Computed values

| Crystal | Symmetry | System | Theory | Remark | Result |
|---|---|---|---|---|---|
| FePt (100) | C2/m | thickness t = 17.3 Å | PBEsol | - | work function 5.15 eV |
| Sc2SnO2 (100) | I4/mmm | thickness t = 7.1 Å | LDA | - | surface energy 0.98 J/m² |
| Ta2Pd | Fmmm | neutral Ta vacancy, 27-atom cell, Ta-rich | MACE-MPA-0 (machine-learned potential) | - | formation energy 2.56 eV |
| Al2PSb | I-42d | (110) surface, 8.2 Å film | BEEF-vdW | doubtful: it includes the strain energy of another functional's geometry | surface energy 0.75 J/m² |